Simulation summary

Within DFT (LDA), BaNiS3 in P6_3/mmc is found to have a N(E) within ~0.2 eV of EF of 0.445 states/eV per atom.
Within r2SCAN+rVV10, Ti3Te5Se in R3 is found to have a cell volume per atom of 26.6 Å³/atom.